We ran r2SCAN ΔSCF on r2SCAN+rVV10 geometries on a C atom (bonded to 3 H and C; one of 4 alike) of intact adsorbed SiH2(NEt2)2 on clean α-Al$_2$O$_3$(0001) (areal coverage of 0.73 per square nanometer) (remark: its lab check passed, but had no case like this; partly dissociated, with a bond stretched by over 18%) and found that its core-level C 1s binding energy (from the vacuum level of the adsorbate-free surface, calibrated to one measured line) is 289.71 eV.
When a C atom (in C4H4S; bonded to H and 2 C, and to Ru of the surface) of reacted thiophene (rearranged) on bare RuAl(110) surface (areal coverage of 1.00 per square nanometer) is calculated with r2SCAN ΔSCF on r2SCAN+rVV10 geometries (remark: its lab check passed, but had no case like this; other products may be lower), the core-level C 1s binding energy (from the Fermi level, calibrated to one measured line) is 284.36 eV.
We ran r2SCAN ΔSCF on r2SCAN+rVV10 geometries on a C atom (bonded to H, 2 C and Ru, and to Ir of the surface) of intact adsorbed Ru(EtCp)2 on adsorbate-free Ir(111) (areal coverage of 0.98 per square nanometer) (remark: its lab check passed, but had no case like this; partly dissociated, with a bond stretched by over 18%; at best metastable, as a reacted form is lower) and found that its core-level C 1s binding energy (from the Fermi level, calibrated to one measured line) is 285.04 eV.
We ran HSE06 ΔSCF on r2SCAN+rVV10 geometries on a C atom (in CH4InO; bonded to 3 H and In) of the adsorbed product of the step O-InMe2* + H2O → O-InMe(OH)* + CH4 (earlier: InMe3 binds at O-H and loses Me as CH4) on α-cristobalite SiO2(101) with 4.9 single silanols per nm² (coverage 0.61 per nm²) (remark: its lab check passed, but had no case like this; the product may have lower forms) and found that its core-level C 1s binding energy (from the vacuum level of the adsorbate-free surface, calibrated to one measured line) is 290.23 eV.
We ran PBEsol ΔSCF on r2SCAN+rVV10 geometries on a C atom (in C2H5S; bonded to 2 H, C and S) of reacted EtSH (split into C2H5S (on Rh) and H (on Rh)) on adsorbate-free Rh(111) (areal coverage of 1.01 per square nanometer) (remark: its lab check passed, but had no case like this; other products may be lower) and found that its core-level C 1s binding energy (from the Fermi level, calibrated to one measured line) is 284.92 eV.
We ran r2SCAN ΔSCF on r2SCAN+rVV10 geometries on a C atom (in C14H17Ru; bonded to H, 2 C and Ru, and to 2 Ru of the surface) of the adsorbed product of the step Ru(EtCp)2 → C14H17Ru* + H* (Ru(EtCp)2 dissociates at a C-H bond of an ethyl's CH3) on bare Ru(0001) (coverage 0.99 per nm²) (remark: its lab check passed, but had no case like this; the product may have lower forms) and found that its core-level C 1s binding energy (from the Fermi level, calibrated to one measured line) is 285.45 eV.
When a C atom (in C3H5O2; bonded to 2 O and C) of reacted EtCOOH (split into C3H5O2 (on Ti) and H (on Ti)) on bare TiN(100) surface (areal coverage of 0.86 per square nanometer) is calculated with PBEsol ΔSCF on r2SCAN+rVV10 geometries (remark: its lab check passed, but had no case like this; other products may be lower), the core-level C 1s binding energy (from the Fermi level, calibrated to one measured line) is 287.49 eV.
When a C atom (bonded to 2 H, C and Ga; one of 3 alike) of intact adsorbed GaEt3 on amorphous InGaZnO$_4$ with a surface OH density of 6.9 nm⁻² (areal coverage of 0.86 per square nanometer) is calculated with r2SCAN ΔSCF on r2SCAN+rVV10 geometries (remark: its lab check passed, but had no case like this; one small patch, and a learned potential made the glass; the surface is metastable, as it has a lower form), the core-level C 1s binding energy (from the vacuum level of the adsorbate-free surface, calibrated to one measured line) is 288.15 eV.
When a C atom (in C5MoO5; bonded to O and Mo; one of 2 alike) of reacted Mo(CO)6 (split into C5MoO5 (on Co) and CO (on Co)) on adsorbate-free Co(0001) (areal coverage of 1.19 per square nanometer) is calculated with RPBE ΔSCF on r2SCAN+rVV10 geometries (remark: its lab check passed, but had no case like this; other products may be lower), the core-level C 1s binding energy (from the Fermi level, calibrated to one measured line) is 285.59 eV.
We ran RPBE ΔSCF on r2SCAN+rVV10 geometries on a C atom (bonded to 3 H and N; one of 2 alike) of gaseous N,N'-diisopropyl-N'',N''-dimethylguanidine (Hguan) (isolated molecule) and found that its core-level C 1s binding energy (from the vacuum level, calibrated to one measured line) is 290.93 eV and its core-level C 1s binding-energy shift (relative to C bonded to 4 H in gaseous CH4) is 0.09 eV.
We ran RPBE ΔSCF on r2SCAN+rVV10 geometries on a C atom (in C3H9Si; bonded to 3 H and Si; one of 3 alike) of reacted SiMe3F (split into C3H9Si (on Si) and F (on Si)) on bare NiSi(010), in the setting Pnma, whose b is the shortest axis (coverage 0.89 per nm²) (remark: its lab check passed, but had no case like this; the thin slab distorts; the surface is metastable, as it has a lower form; other products may be lower) and found that its core-level C 1s binding energy (from the Fermi level, calibrated to one measured line) is 283.69 eV.
We ran r2SCAN ΔSCF on r2SCAN+rVV10 geometries on a C atom (in C3H9Si; bonded to 3 H and Si; C-Si 1.91 Å) of the adsorbed product of the step SiMe3(NMe2) → SiMe3* + NMe2* on bare GaN(10$\bar{1}$0) surface (areal coverage of 1.01 per square nanometer) (remark: its lab check passed, but had no case like this; the product may have lower forms) and found that its core-level C 1s binding energy (from the vacuum level of the adsorbate-free surface, calibrated to one measured line) is 289.35 eV.
When a C atom (bonded to 3 H and C; one of 3 alike) of intact adsorbed AlEt3 on hydroxylated monoclinic HfO2(-111), with 2.3 terminal OH and 2.3 bridging OH per nm² (coverage 0.76 per nm²) is calculated with HSE06 ΔSCF on r2SCAN+rVV10 geometries (remark: its lab check passed, but had no case like this; a bond of the surface opens), the core-level C 1s binding energy (from the vacuum level of the adsorbate-free surface, calibrated to one measured line) is 289.31 eV.
We ran r2SCAN ΔSCF on r2SCAN+rVV10 geometries on a C atom (bonded to O and Co; C-O 1.14 Å, C-Co 1.80 Å; one of 2 alike) of intact adsorbed Co(CO)3(NO) on adsorbate-free (111) surface of CoSi$_2$ with Si/Co/Si as its top three atomic layers (areal coverage of 0.91 per square nanometer) (remark: its lab check passed, but had no case like this; at best metastable, as a reacted form is lower) and found that its core-level C 1s binding energy (from the Fermi level, calibrated to one measured line) is 286.28 eV.
We ran HSE06 ΔSCF on r2SCAN+rVV10 geometries on a C atom (in C4H12HfO4; bonded to 3 H and O; C-O 1.45 Å) of reacted Hf(OMe)4 (turned into C4H12FHfO4 (with F from the slab, on Si)) on β-Si3N4(0001) with 6.0 F and 6.0 NH per nm² (areal coverage of 0.67 per square nanometer) (remark: its lab check passed, but had no case like this; other products may be lower) and found that its core-level C 1s binding energy (from the vacuum level of the adsorbate-free surface, calibrated to one measured line) is 292.00 eV.
We ran RPBE ΔSCF on r2SCAN+rVV10 geometries on a C atom (in C2H6Al; bonded to 3 H and Al) of reacted AlMe2Cl (split into C2H6Al (on Mo) and Cl (on Mo)) on bare Mo(110) (coverage 0.89 per nm²) (remark: its lab check passed, but had no case like this; other products may be lower) and found that its core-level C 1s binding energy (from the Fermi level, calibrated to one measured line) is 283.35 eV.